With PBEsol ΔSCF on r²SCAN+rVV10 geometries, we obtain for a C atom (in C6H15HfN2; bonded to 3 H and C; 2.5 Å above the adsorbate-free surface's top heavy atom) of the adsorbed product of the step O-Hf(NEtMe)3* → O-Hf(NEtMe)(NMeCHMe)* + HNEtMe (earlier: Hf(NEtMe)4 binds at O-H and loses NEtMe as HNEtMe) on hydroxylated α-cristobalite SiO2(101) (single silanols, 4.9 OH/nm²) (adsorption density 0.61 nm⁻²) (remark: its lab check passed, but had no case like this; the product may have lower forms) an EB(C 1s) (adsorbate-free surface E_vac = 0, calibrated to one experimental line) of 289.34 eV.